DFT results

r2SCAN predicts that CaYPt2 in P4/mmm (+1.5% uniaxial strain along [001]) has a mean transverse strain of -0.403 %.

r2SCAN gives ordered MgS0.2Se0.2Te0.6 in R3m, no. 160 (+1.6% uniaxial deformation along [0001]) a mean transverse strain of -0.441 %.

r2SCAN predicts that Cu2HgSnS4 in I-42m (-2% uniaxial strain along [110]) has a mean transverse strain of 0.670 %.

r2SCAN predicts that ordered AlP0.25As0.5Sb0.25 in R3m, no. 160 (+3% uniaxial deformation along [0001]) has a mean transverse strain of -0.558 %.

r2SCAN+D3(BJ) gives PtSnTe3S in P3m1, no. 156 (+1% uniaxial deformation along [11-20]) a mean transverse strain of -0.508 %.

r2SCAN+D3(BJ) predicts that In3Te4 in R-3m (+0.75% uniaxial strain along [1-100]) has a mean transverse strain of -0.249 %.

r2SCAN gives 9R-barium ruthenate in R-3m, no. 166 (-3.6% uniaxial deformation along [11-20]) a mean transverse strain of 1.058 %.

r2SCAN+D3(BJ) gives 2H-SnS2 in P-3m1 (-0.8% uniaxial strain along [11-20]) a mean transverse strain of 0.222 %.

r2SCAN predicts that GaBP2 in P3m1, no. 156 (+2% uniaxial deformation along [1-100]) has a mean transverse strain of -0.292 %.

r2SCAN predicts that FeCu4S4 in I-42m (+2% uniaxial strain along [001]) has a mean transverse strain of -0.731 %.

r2SCAN predicts that ZrCoNiSi2 in I-4m2 (-2% uniaxial strain along [001]) has a mean transverse strain of 0.702 %.

HSE06 predicts that Bi2S3 in R-3c (-0.8% uniaxial strain along [0001]) has a mean transverse strain of 0.335 %.

r2SCAN+rVV10 gives 2H-tungsten ditelluride (-1.6% uniaxial deformation along [0001]) a mean transverse strain of 0.124 %.

PBEsol gives NbVF6 in I4/mmm, no. 139 (-0.5% uniaxial deformation along [110]) a mean transverse strain of 0.033 %.

r2SCAN predicts that Mg2Pb3S5 in R-3m, no. 166 (-1% uniaxial deformation along [1-100]) has a mean transverse strain of 0.302 %.

r2SCAN predicts that TlInSeCl6 in I-4 (-0.8% uniaxial strain along [001]) has a mean transverse strain of 0.296 %.

r2SCAN+D3(BJ) gives alpha-tin monoxide in P4/nmm, no. 129 (-1% uniaxial deformation along [110]) a mean transverse strain of 0.175 %.

r2SCAN predicts that B8 aluminum arsenide (+1% uniaxial deformation along [0001]) has a mean transverse strain of -0.308 %.

r2SCAN predicts that beta-tellurium trioxide (+1.5% uniaxial deformation along [0001]) has a mean transverse strain of -0.646 %.

r2SCAN+rVV10 gives rhombohedral boron nitride (-1.5% uniaxial deformation along [11-20]) a mean transverse strain of 0.144 %.

r2SCAN predicts that geikielite (magnesium titanate) in R-3, no. 148 (-1.5% uniaxial deformation along [0001]) has a mean transverse strain of 0.293 %.

PBEsol gives Gd3ZrO in P-4m2, no. 115 (-3% uniaxial deformation along [001]) a mean transverse strain of 1.059 %.

r2SCAN gives ε-dititanium nitride in P42/mnm, no. 136 (+0.75% uniaxial deformation along [110]) a mean transverse strain of -0.138 %.

HSE06 predicts that Cs5AgCl4 in I4/mmm, no. 139 (-1.6% uniaxial deformation along [001]) has a mean transverse strain of 0.229 %.

r2SCAN gives GeSiC2 in R3m (+0.5% uniaxial strain along [0001]) a mean transverse strain of -0.031 %.

r2SCAN+D3(BJ) predicts that 1T-TaSe2 in P-3m1 (-1% uniaxial strain along [1-100]) has a mean transverse strain of 0.199 %.

r2SCAN gives ilmenite-type magnesium metagermanate in R-3, no. 148 (-3% uniaxial deformation along [0001]) a mean transverse strain of 0.534 %.

r2SCAN predicts that α-B in R-3m (-0.75% uniaxial strain along [11-20]) has a mean transverse strain of 0.108 %.

HSE06+D3 predicts that ZrTiSnSe6 in P3m1, no. 156 (+1% uniaxial deformation along [0001]) has a mean transverse strain of -0.027 %.

HSE06 gives ordered AgSn0.5Ge0.5Br3 in R3, no. 146 (-4.5% uniaxial deformation along [0001]) a mean transverse strain of 0.917 %.

r2SCAN+rVV10 predicts that GeSbTe3 in R3m, no. 160 (-1.6% uniaxial deformation along [1-100]) has a mean transverse strain of 0.515 %.

HSE06 gives CaMnF6 in R-3 (-1.5% uniaxial strain along [0001]) a mean transverse strain of 0.724 %.